{"formula": "orthorhombic MoCTe", "sg": "Cmc2₁, orthorhombic", "xc": "PBE+D3(BJ)", "DOS near E_F (about ±0.2 eV) [states/eV per atom]": 0.528}
{"formula": "tetragonal BaSrMo₂O₆", "sg": "P4/mmm, tetragonal", "xc": "r2SCAN meta-GGA", "remark": "doubtful", "DOS near E_F (about ±0.2 eV) [states/eV per atom]": 0.352}